Simulation summary

| Crystal | Space group | System | Method | Remark | Result |
|---|---|---|---|---|---|
| monoclinic zirconia | P21/c, No. 14 | Ga_{Zr}, charge 0, spin 1/2, about C1 symmetry, nucleus: O with 1 Ga at 2.16 Å and 2 Zr at 2.28 to 2.29 Å, with the most spin | HSE06 | a lower, rearranged state exists | ¹⁷O A_iso -48.2 MHz; A_dip(¹⁷O) (A∥ = A_iso + 2A_dip) -129 MHz; e²qQ/h for ¹⁷O -14.6 MHz; quadrupole asymmetry parameter 0.26; Voronoi atomic spin population ρ 0.893 electrons; s-projected spin magnetization within the atom's PAW sphere 0.013 electrons |
| monoclinic IGZO (InGaZnO4) | P2/m, No. 10 | N_{i}, Ga and Zn ordered in rows, charge 0, spin 1/2, about Cs symmetry, nucleus: In with 5 O at 2.16 to 2.19 Å and 1 N at 2.18 Å, 2.18 Å from the atom with the most spin | DD-PBE0 on HSE06 geometries | the isotropic part lacks core polarization | ¹¹⁵In isotropic hyperfine constant -136 MHz; axial hyperfine parameter b for indium-115 (with A∥ = a + 2b) -3.77 MHz |
| α-cristobalite SiO2(101) with 4.9 single silanols per nm² | - | reaction Si-O-H* + Zr(NMe2)4 → Si-O-Zr(NMe2)3* + HNMe2 (next cycle's ligand exchange; following O-H* + SiCl4 → O-SiCl3* + HCl and then O-SiCl3* + H2O → O-SiCl2(OH)* + HCl and then O-SiCl2(OH)* + H2O → O-SiCl(OH)2* + HCl and then O-SiCl(OH)2* + H2O → O-Si(OH)3* + HCl; the grafted Si is bonded to one O of the surface), 1.63 nm² cell | rev-vdW-DF2//r2SCAN+rVV10 | not checked against measurements | ΔE_ads of the pre-reaction complex (negative when bound) -1.50 eV; ΔE from infinitely separated reactants to infinitely separated products -1.28 eV; energy of the separated products relative to the separated reactants for the best site identified -1.54 eV; ΔE_rxn from separated reactants to products still adsorbed on the surface -1.93 eV; volatile by-product desorption energy 0.65 eV |
| amorphous Ga-Zn oxide (Ga:Zn = 5:1) | - | O atom (bonded to 2 Ga and 1 Zn; 3.34 Å from the defect) at an O vacancy with one H 3.9 Å away (charge +1; as H on metal; the missing O was bonded to 3 Ga; the metals nearest to the vacant site are Ga at 1.8 Å, Ga at 2.1 Å, Ga at 2.4 Å, Ga at 2.9 Å and Ga at 3.2 Å) | HSE06 on r2SCAN geometries | such values missed their lab check; a learned potential made the glass | ¹⁷O quadrupole coupling C_Q (eQV_zz/h) 6.18 MHz |